When ScHfPt$_4$Si$_2$ (Amm2) is calculated with r²SCAN, the bulk elastic modulus is 206 GPa.

We ran r2SCAN+rVV10 on YAgP$_2$S$_6$ (P$\bar{3}$1c) and found that its bulk elastic modulus is 28 GPa.

We ran r2SCAN+U on double perovskite La$_2$CoRuO$_6$ and found that its bulk elastic modulus is 166 GPa.

When CsCl-type ZrZn is calculated with r²SCAN, the bulk elastic modulus is 115 GPa.